Computed values

Compound, Symmetry, Case, Functional, Remark, Result
Bi3Se4, -, 2D sheet, rSCAN, -, density of electronic states g(E) within roughly 0.2 eV on either side of the Fermi level 0.352 states/eV per atom
CuScSbCl, R3m, -, r2SCAN+D3(BJ)-ATM, doubtful, density of electronic states g(E) within roughly 0.2 eV on either side of the Fermi level 0.259 states/eV per atom
VSnSe4, -, "2D sheet, ε_yy = +2%, other strain components zero, y in-plane and ⊥ shortest lattice vector", PBEsol, -, density of electronic states g(E) within roughly 0.2 eV on either side of the Fermi level 0.462 states/eV per atom; strain-induced change in total energy 2.884 meV per atom; uniaxial stress as force per unit width (positive for tension) 1.296 N/m
Li4NiPdAs4, C2/m, "(001) biaxial strain, ε = -1%", LDA, -, "density of electronic states g(E) within roughly 0.2 eV on either side of the Fermi level 0.203 states/eV per atom; strain-induced change in total energy 1.363 meV per atom; average in-plane normal stress (+ tensile, − compressive) -1.323 GPa"
Ga2Al2N3As, P3m1, -, PBE, -, density of electronic states g(E) within roughly 0.2 eV on either side of the Fermi level 0.143 states/eV per atom
W2MoCrN4, Cm, "biaxially strained by +1.5% in the (100) plane, cell otherwise fixed", PBE, doubtful, "density of electronic states g(E) within roughly 0.2 eV on either side of the Fermi level 0.514 states/eV per atom; strain-induced change in total energy 9.844 meV per atom; average in-plane normal stress (+ tensile, − compressive) 10.76 GPa"
B2 RuAl, -, -, revPBE+SOC, -, density of electronic states g(E) within roughly 0.2 eV on either side of the Fermi level 0.773 states/eV per atom; average Fermi velocity 5.555 10⁵ m/s
L12 NbIr3, -, -, r2SCAN, -, density of electronic states g(E) within roughly 0.2 eV on either side of the Fermi level 0.344 states/eV per atom; average Fermi velocity 6.560 10⁵ m/s; G_Hill 219.4 GPa; aggregate Young's modulus Y (VRH) 541.4 GPa; stiffness matrix element C11 560.4 GPa; stiffness matrix element C12 227.8 GPa
ReMoO6, P4/mmm, uniaxial strain ∥ [100]: +2%, rev-vdW-DF2, -, density of electronic states g(E) within roughly 0.2 eV on either side of the Fermi level 0.158 states/eV per atom
TaVC2, P-6m2, uniaxial strain ∥ [0001]: -1%, LDA, -, density of electronic states g(E) within roughly 0.2 eV on either side of the Fermi level 0.418 states/eV per atom; strain-induced change in total energy 1.068 meV per atom; uniaxial stress σ (positive in tension) -3.818 GPa
ordered Al0.5Ga0.5Sb, P4/mmm, -, r2SCAN, -, density of electronic states g(E) within roughly 0.2 eV on either side of the Fermi level 0.521 states/eV per atom; average Fermi velocity 8.545 10⁵ m/s
Pt6SiGe2, P-6, -, PBE, -, density of electronic states g(E) within roughly 0.2 eV on either side of the Fermi level 0.233 states/eV per atom